According to r2SCAN+rVV10, the (11-2) surface plane of TiAs2O7 (space group C2/c) has an E_surf of 1.07 J m-2.

According to RPBE, the (112) surface plane of Pd4Ca3As4 (space group Pmmm) (remark: on (112), next to As and Ca, at a higher saddle than the lowest, with the bond at 1.64 Å) has a transition-state energy ETS for dissociative adsorption of O2 with the RPBE functional of -1.58 eV.